Sr$_{4}$Ag$_{3}$AuBi$_{4}$ in Cm, #8
functional: hybrid DFT (HSE06)
remark: doubtful: it includes the strain energy of another functional's geometry
formation energy: -0.74 eV per atom

HgCd$_{3}$SeTe$_{3}$ in P3m1, #156
functional: r2SCAN+rVV10
remark: doubtful: it includes the strain energy of another functional's geometry
formation energy: -0.45 eV per atom

Mg$_{3}$Y$_{2}$Zr in P4/mmm, #123
functional: mBEEF
formation energy: -0.05 eV per atom

Ti$_{6}$Ga$_{2}$BC in C2/m, #12
functional: PET-OMAD-S (machine-learned potential)
formation energy: -0.61 eV per atom

BaSrPtO3 in C2/m
functional: r2SCAN+rVV10
formation energy: -2.28 eV per atom

Hf$_{3}$Ni$_{2}$IrCu$_{3}$Al$_{3}$ in Imm2, #44
functional: r2SCAN+rVV10
formation energy: -0.57 eV per atom

Y$_{3}$NiGa$_{3}$Si$_{2}$ in P$\bar{6}$2m, #189
functional: optB88-vdW
formation energy: -0.70 eV per atom

GaSBr in Pmn2$_{1}$, #31
functional: rVV10
formation energy: -0.94 eV per atom

InGa$_{3}$Al$_{4}$Sb$_{8}$ in R3m, #160
functional: PET-OMat-S (machine-learned potential)
formation energy: -0.13 eV per atom

NaSnP in R3m, #160
functional: DFT (PBEsol)
formation energy: -0.29 eV per atom

B2PSb in Pmc21
functional: RPA@r2SCAN
formation energy: -0.03 eV per atom

LaAu2Cd in Fm-3m
functional: DFT (r2SCAN)
formation energy: -0.71 eV per atom

cadmium orthosilicate (Cd$_{2}$SiO$_{4}$) in P$\bar{3}$m1, #164
functional: SOGGA
formation energy: -1.78 eV per atom

Ba$_{2}$Ga$_{4}$TeSe$_{7}$ in Pm, #6
functional: BEEF-vdW
formation energy: -1.08 eV per atom

Mg$_{6}$InSn in P4/mmm, #123
functional: optB88-vdW
formation energy: -0.11 eV per atom

CuGa$_{3}$P$_{2}$S$_{2}$ in P$\bar{4}$m2, #115
functional: PET-OMat-S (machine-learned potential)
formation energy: -0.49 eV per atom

CaCu3B in P-6m2
functional: OFR2
remark: doubtful: it includes the strain energy of another functional's geometry
formation energy: 0.14 eV per atom

Ti$_{4}$Si$_{3}$Pt in Cmmm, #65
functional: PET-MAD-S 1.6 (machine-learned potential)
formation energy: -0.71 eV per atom

Na$_{4}$Ca$_{4}$As$_{3}$P in P$\bar{4}$3m, #215
functional: DFT (PBEsol)
formation energy: -0.84 eV per atom

Fe$_{2}$Co$_{3}$Ge in P$\bar{3}$m1, #164
functional: hybrid DFT (HSE06)
formation energy: -0.40 eV per atom

Hf$_{3}$TaC$_{2}$N$_{2}$ in P4/mmm, #123
functional: DFT (LDA)
formation energy: -1.54 eV per atom

LaZrNi$_{2}$Ge$_{2}$ in P$\bar{3}$m1, #164
functional: MACE-MPA-0 (machine-learned potential)
formation energy: -0.77 eV per atom

Bi$_{2}$AlGaO$_{6}$ in Cm, #8
functional: LAK
remark: doubtful: it includes the strain energy of another functional's geometry
formation energy: -2.04 eV per atom

LiGePSe in R3m
functional: hybrid DFT (HSE06)
formation energy: -0.52 eV per atom

SrOF in C2/m, #12
functional: DFT (LDA)
remark: doubtful: it includes the strain energy of another functional's geometry
formation energy: -3.25 eV per atom

MgZnCd$_{2}$Te$_{2}$Se$_{2}$ in Cm, #8
functional: PBEsol+D3(BJ)
remark: doubtful: it includes the strain energy of another functional's geometry
formation energy: -0.49 eV per atom

Zr$_{2}$ZnSi in P4/mmm, #123
functional: DFT (PBEsol)
formation energy: -0.44 eV per atom

Zr2TaNb5O12 in P1
functional: WC
remark: doubtful: it includes the strain energy of another functional's geometry
formation energy: -2.74 eV per atom

Ta$_{6}$Cr$_{2}$FeCo$_{3}$ in Immm, #71
functional: DFT (r2SCAN)
formation energy: -0.09 eV per atom

Mn8BC3 in P422
functional: DFT (PBEsol)
formation energy: -0.10 eV per atom

CaYIr$_{4}$ in F$\bar{4}$3m, #216
functional: PET-OMat-S (machine-learned potential)
formation energy: -0.65 eV per atom

KBiTe$_{2}$ in R3m, #160
functional: DFT (r2SCAN)
formation energy: -0.72 eV per atom